When Ir2Mo5Nb [#115] is calculated with HSE06 (remark: doubtful: it includes the strain energy of another functional's geometry), the formation energy is -0.14 eV/atom.